Relaxed structures from a DFT study of SiCl4 adsorbed on Si-terminated Mo3Si(110) precovered with 5.9 Si per nm²

They can include metastable forms and reference structures, such as a clean host or a free molecule. Learned potentials proposed many of the starting structures, and made any amorphous part.

A slab (Cl4Mo48Si33), relaxed in rev-vdW-DF2 with the first 32 atoms held:
85
Lattice="11.9807 0 0 -3.9936 11.2955 0 0 0 27.5" pbc="T T F"
Si 5.99 0 6
Si 9.984 1.412 6
Si 1.997 2.824 6
Si 5.99 4.236 6
Si -1.997 5.648 6
Si 1.997 7.06 6
Si 5.99 8.472 6
Si -1.997 9.884 6
Mo 0.499 0.706 6.865
Mo 3.494 0.706 6.865
Mo -0.499 3.53 6.865
Mo 8.486 3.53 6.865
Mo 4.493 6.354 6.865
Mo 7.488 6.354 6.865
Mo 0.499 9.178 6.865
Mo 3.494 9.178 6.865
Mo 7.987 0.706 7.729
Mo 5.99 2.118 7.729
Mo 3.994 3.53 7.729
Mo 1.997 4.942 7.729
Mo 0 6.354 7.729
Mo -1.997 7.766 7.729
Mo 7.987 9.178 7.729
Mo 5.99 10.589 7.729
Mo 1.498 2.118 8.594
Mo 10.483 2.118 8.594
Mo 6.489 4.942 8.594
Mo 9.485 4.942 8.594
Mo 2.496 7.766 8.594
Mo 5.491 7.766 8.594
Mo -1.498 10.589 8.594
Mo 1.498 10.589 8.594
Si 0.006 0.009 9.447
Si 3.988 1.403 9.448
Si 7.993 2.833 9.448
Si -0.006 4.228 9.447
Si 3.999 5.656 9.447
Si 7.982 7.051 9.448
Si 0.006 8.48 9.449
Si 3.987 9.875 9.447
Mo 9.447 0.654 10.301
Mo 6.525 0.757 10.305
Mo 5.454 3.478 10.305
Mo 2.534 3.582 10.304
Mo 1.46 6.301 10.304
Mo -1.461 6.406 10.305
Mo -2.532 9.126 10.305
Mo 6.527 9.229 10.301
Mo 1.997 0.707 11.138
Mo 0.001 2.119 11.136
Mo 9.985 3.531 11.139
Mo 7.987 4.942 11.141
Mo 5.99 6.353 11.139
Mo 3.992 7.764 11.138
Mo 1.996 9.177 11.14
Mo 0 10.59 11.142
Mo 4.449 2.052 12.093
Mo 7.534 2.181 12.091
Mo 0.453 4.878 12.092
Mo 3.541 5.006 12.092
Mo 8.441 7.702 12.091
Mo -0.455 7.831 12.093
Mo 4.448 10.524 12.086
Mo 7.532 10.656 12.085
Si 6.067 0.103 12.766
Si 9.912 1.308 12.759
Si 2.072 2.929 12.762
Si 5.918 4.13 12.765
Si -1.925 5.752 12.765
Si 1.921 6.955 12.763
Si 6.062 8.577 12.758
Si -2.074 9.78 12.766
Si 3.269 0.407 13.63
Si 0.713 1.009 13.621
Si -0.709 3.22 13.629
Si 8.704 3.829 13.631
Si 7.27 6.054 13.63
Si 4.709 6.659 13.629
Si 3.288 8.869 13.626
Si 0.719 9.48 13.63
Cl 8.742 0.266 16.226
Cl 7.287 9.404 16.241
Si 6.418 10.96 17.229
Cl -0.254 1.217 17.337
Cl 5.905 10.368 19.107

A slab (Cl4Mo48Si33), relaxed in rev-vdW-DF2 with the first 32 atoms held:
85
Lattice="11.9807 0 0 -3.9936 11.2955 0 0 0 27.5" pbc="T T F"
Si 5.99 0 6
Si 9.984 1.412 6
Si 1.997 2.824 6
Si 5.99 4.236 6
Si -1.997 5.648 6
Si 1.997 7.06 6
Si 5.99 8.472 6
Si -1.997 9.884 6
Mo 0.499 0.706 6.865
Mo 3.494 0.706 6.865
Mo -0.499 3.53 6.865
Mo 8.486 3.53 6.865
Mo 4.493 6.354 6.865
Mo 7.488 6.354 6.865
Mo 0.499 9.178 6.865
Mo 3.494 9.178 6.865
Mo 7.987 0.706 7.729
Mo 5.99 2.118 7.729
Mo 3.994 3.53 7.729
Mo 1.997 4.942 7.729
Mo 0 6.354 7.729
Mo -1.997 7.766 7.729
Mo 7.987 9.178 7.729
Mo 5.99 10.589 7.729
Mo 1.498 2.118 8.594
Mo 10.483 2.118 8.594
Mo 6.489 4.942 8.594
Mo 9.485 4.942 8.594
Mo 2.496 7.766 8.594
Mo 5.491 7.766 8.594
Mo -1.498 10.589 8.594
Mo 1.498 10.589 8.594
Si 0.006 0.009 9.448
Si 3.988 1.404 9.447
Si 7.994 2.833 9.447
Si -0.006 4.227 9.449
Si 3.999 5.657 9.448
Si 7.981 7.052 9.448
Si 0.006 8.48 9.448
Si 3.988 9.875 9.449
Mo 9.449 0.654 10.305
Mo 6.527 0.757 10.302
Mo 5.455 3.479 10.303
Mo 2.532 3.582 10.302
Mo 1.46 6.303 10.305
Mo -1.461 6.406 10.304
Mo -2.533 9.125 10.304
Mo 6.527 9.23 10.305
Mo 1.996 0.705 11.138
Mo 0 2.118 11.141
Mo 9.984 3.53 11.141
Mo 7.988 4.943 11.138
Mo 5.991 6.355 11.138
Mo 3.994 7.766 11.141
Mo 1.997 9.177 11.14
Mo -0.001 10.589 11.138
Mo 4.447 2.053 12.085
Mo 7.534 2.183 12.087
Mo 0.456 4.877 12.093
Mo 3.54 5.007 12.088
Mo 8.441 7.702 12.092
Mo -0.452 7.829 12.092
Mo 4.446 10.527 12.093
Mo 7.532 10.655 12.092
Si 6.062 0.105 12.759
Si 9.908 1.309 12.766
Si 2.072 2.927 12.761
Si 5.915 4.13 12.764
Si -1.921 5.752 12.763
Si 1.925 6.954 12.766
Si 6.063 8.577 12.764
Si -2.07 9.78 12.763
Si 3.284 0.405 13.628
Si 0.723 1.007 13.629
Si -0.716 3.227 13.63
Si 8.694 3.837 13.628
Si 7.271 6.048 13.625
Si 4.714 6.651 13.629
Si 3.279 8.874 13.63
Si 0.709 9.488 13.629
Cl 6.329 1.549 16.279
Cl 3.651 3.531 16.261
Si 5.387 3.086 17.229
Cl 6.598 4.724 17.223
Cl 4.976 2.548 19.148

A slab (Cl4Mo48Si33), relaxed in rev-vdW-DF2 with the first 32 atoms held:
85
Lattice="11.9807 0 0 -3.9936 11.2955 0 0 0 27.5" pbc="T T F"
Si 5.99 0 6
Si 9.984 1.412 6
Si 1.997 2.824 6
Si 5.99 4.236 6
Si -1.997 5.648 6
Si 1.997 7.06 6
Si 5.99 8.472 6
Si -1.997 9.884 6
Mo 0.499 0.706 6.865
Mo 3.494 0.706 6.865
Mo -0.499 3.53 6.865
Mo 8.486 3.53 6.865
Mo 4.493 6.354 6.865
Mo 7.488 6.354 6.865
Mo 0.499 9.178 6.865
Mo 3.494 9.178 6.865
Mo 7.987 0.706 7.729
Mo 5.99 2.118 7.729
Mo 3.994 3.53 7.729
Mo 1.997 4.942 7.729
Mo 0 6.354 7.729
Mo -1.997 7.766 7.729
Mo 7.987 9.178 7.729
Mo 5.99 10.589 7.729
Mo 1.498 2.118 8.594
Mo 10.483 2.118 8.594
Mo 6.489 4.942 8.594
Mo 9.485 4.942 8.594
Mo 2.496 7.766 8.594
Mo 5.491 7.766 8.594
Mo -1.498 10.589 8.594
Mo 1.498 10.589 8.594
Si 0.006 0.009 9.449
Si 3.987 1.403 9.447
Si 7.994 2.833 9.447
Si -0.006 4.227 9.448
Si 3.999 5.657 9.448
Si 7.981 7.052 9.447
Si 0.006 8.48 9.447
Si 3.988 9.875 9.448
Mo 9.449 0.655 10.305
Mo 6.527 0.758 10.301
Mo 5.454 3.479 10.302
Mo 2.532 3.581 10.304
Mo 1.46 6.302 10.305
Mo -1.46 6.406 10.304
Mo -2.533 9.125 10.304
Mo 6.526 9.23 10.305
Mo 1.996 0.706 11.14
Mo 0 2.118 11.142
Mo 9.984 3.531 11.139
Mo 7.988 4.943 11.137
Mo 5.991 6.355 11.139
Mo 3.994 7.766 11.141
Mo 1.996 9.177 11.139
Mo -0.001 10.588 11.138
Mo 4.448 2.052 12.086
Mo 7.531 2.185 12.086
Mo 0.456 4.876 12.092
Mo 3.54 5.006 12.09
Mo 8.44 7.701 12.092
Mo -0.453 7.83 12.092
Mo 4.446 10.526 12.092
Mo 7.532 10.655 12.093
Si 6.062 0.105 12.757
Si 9.906 1.309 12.766
Si 2.074 2.927 12.766
Si 5.917 4.132 12.76
Si -1.921 5.753 12.762
Si 1.924 6.954 12.765
Si 6.063 8.576 12.765
Si -2.072 9.779 12.763
Si 3.289 0.398 13.627
Si 0.721 1.008 13.63
Si -0.722 3.23 13.63
Si 8.701 3.833 13.622
Si 7.274 6.045 13.628
Si 4.71 6.653 13.631
Si 3.276 8.877 13.63
Si 0.714 9.483 13.629
Cl 4.473 3.25 16.226
Cl 7.001 1.08 16.265
Si 6.145 2.659 17.229
Cl 7.468 4.206 17.298
Cl 5.641 2.106 19.121

A slab (Cl4Mo48Si33), relaxed in rev-vdW-DF2 with the first 32 atoms held:
85
Lattice="11.9807 0 0 -3.9936 11.2955 0 0 0 27.5" pbc="T T F"
Si 5.99 0 6
Si 9.984 1.412 6
Si 1.997 2.824 6
Si 5.99 4.236 6
Si -1.997 5.648 6
Si 1.997 7.06 6
Si 5.99 8.472 6
Si -1.997 9.884 6
Mo 0.499 0.706 6.865
Mo 3.494 0.706 6.865
Mo -0.499 3.53 6.865
Mo 8.486 3.53 6.865
Mo 4.493 6.354 6.865
Mo 7.488 6.354 6.865
Mo 0.499 9.178 6.865
Mo 3.494 9.178 6.865
Mo 7.987 0.706 7.729
Mo 5.99 2.118 7.729
Mo 3.994 3.53 7.729
Mo 1.997 4.942 7.729
Mo 0 6.354 7.729
Mo -1.997 7.766 7.729
Mo 7.987 9.178 7.729
Mo 5.99 10.589 7.729
Mo 1.498 2.118 8.594
Mo 10.483 2.118 8.594
Mo 6.489 4.942 8.594
Mo 9.485 4.942 8.594
Mo 2.496 7.766 8.594
Mo 5.491 7.766 8.594
Mo -1.498 10.589 8.594
Mo 1.498 10.589 8.594
Si 0.006 0.009 9.447
Si 3.988 1.404 9.447
Si 7.993 2.832 9.448
Si -0.006 4.227 9.449
Si 3.999 5.656 9.447
Si 7.981 7.05 9.447
Si 0.007 8.48 9.448
Si 3.987 9.875 9.448
Mo 9.448 0.655 10.304
Mo 6.526 0.758 10.304
Mo 5.454 3.477 10.304
Mo 2.533 3.583 10.304
Mo 1.46 6.302 10.305
Mo -1.461 6.405 10.305
Mo -2.532 9.125 10.301
Mo 6.526 9.229 10.302
Mo 1.998 0.708 11.138
Mo 0 2.118 11.139
Mo 9.984 3.53 11.142
Mo 7.987 4.941 11.14
Mo 5.989 6.353 11.137
Mo 3.993 7.764 11.139
Mo 1.997 9.177 11.141
Mo 0.001 10.59 11.14
Mo 4.448 2.053 12.092
Mo 7.535 2.181 12.092
Mo 0.452 4.878 12.093
Mo 3.54 5.006 12.092
Mo 8.438 7.702 12.086
Mo -0.455 7.831 12.093
Mo 4.447 10.525 12.089
Mo 7.535 10.654 12.086
Si 6.065 0.103 12.765
Si 9.912 1.306 12.764
Si 2.07 2.929 12.763
Si 5.917 4.13 12.762
Si -1.926 5.755 12.766
Si 1.922 6.957 12.764
Si 6.064 8.576 12.762
Si -2.072 9.781 12.756
Si 3.276 0.403 13.629
Si 0.719 1.002 13.627
Si -0.71 3.219 13.63
Si 8.697 3.838 13.63
Si 7.272 6.051 13.624
Si 4.711 6.659 13.627
Si 3.286 8.872 13.63
Si 0.711 9.483 13.63
Cl 6.237 10.446 16.227
Cl -2.866 8.768 16.277
Si 7.333 9.048 17.226
Cl 6.305 7.289 17.262
Cl 7.671 9.681 19.13

A slab (Cl4Mo48Si33), relaxed in rev-vdW-DF2 with the first 32 atoms held:
85
Lattice="11.9807 0 0 -3.9936 11.2955 0 0 0 27.5" pbc="T T F"
Si 5.99 0 6
Si 9.984 1.412 6
Si 1.997 2.824 6
Si 5.99 4.236 6
Si -1.997 5.648 6
Si 1.997 7.06 6
Si 5.99 8.472 6
Si -1.997 9.884 6
Mo 0.499 0.706 6.865
Mo 3.494 0.706 6.865
Mo -0.499 3.53 6.865
Mo 8.486 3.53 6.865
Mo 4.493 6.354 6.865
Mo 7.488 6.354 6.865
Mo 0.499 9.178 6.865
Mo 3.494 9.178 6.865
Mo 7.987 0.706 7.729
Mo 5.99 2.118 7.729
Mo 3.994 3.53 7.729
Mo 1.997 4.942 7.729
Mo 0 6.354 7.729
Mo -1.997 7.766 7.729
Mo 7.987 9.178 7.729
Mo 5.99 10.589 7.729
Mo 1.498 2.118 8.594
Mo 10.483 2.118 8.594
Mo 6.489 4.942 8.594
Mo 9.485 4.942 8.594
Mo 2.496 7.766 8.594
Mo 5.491 7.766 8.594
Mo -1.498 10.589 8.594
Mo 1.498 10.589 8.594
Si 0.007 0.008 9.448
Si 3.987 1.404 9.448
Si 7.993 2.833 9.447
Si -0.005 4.228 9.448
Si 4 5.656 9.449
Si 7.981 7.051 9.448
Si 0.006 8.48 9.447
Si 3.987 9.875 9.447
Mo 9.449 0.654 10.302
Mo 6.526 0.759 10.301
Mo 5.455 3.479 10.305
Mo 2.533 3.582 10.305
Mo 1.461 6.301 10.304
Mo -1.461 6.406 10.304
Mo -2.532 9.125 10.305
Mo 6.526 9.229 10.304
Mo 1.997 0.706 11.141
Mo 0.001 2.119 11.139
Mo 9.985 3.531 11.137
Mo 7.987 4.942 11.14
Mo 5.99 6.354 11.142
Mo 3.993 7.765 11.139
Mo 1.996 9.176 11.138
Mo -0.001 10.589 11.139
Mo 4.449 2.053 12.092
Mo 7.536 2.181 12.086
Mo 0.454 4.877 12.093
Mo 3.541 5.005 12.093
Mo 8.439 7.703 12.092
Mo -0.454 7.831 12.092
Mo 4.446 10.525 12.086
Mo 7.533 10.654 12.089
Si 6.066 0.102 12.756
Si 9.911 1.308 12.761
Si 2.071 2.927 12.764
Si 5.919 4.128 12.766
Si -1.923 5.754 12.762
Si 1.923 6.955 12.763
Si 6.062 8.578 12.765
Si -2.072 9.78 12.765
Si 3.283 0.4 13.63
Si 0.708 1.011 13.63
Si -0.717 3.225 13.628
Si 8.701 3.833 13.624
Si 7.278 6.045 13.63
Si 4.704 6.664 13.63
Si 3.274 8.881 13.627
Si 0.716 9.482 13.629
Cl 5.664 10.807 16.223
Cl 6.762 1.16 16.275
Si 8.544 0.891 17.227
Cl 9.554 2.659 17.281
Cl 8.206 0.239 19.125
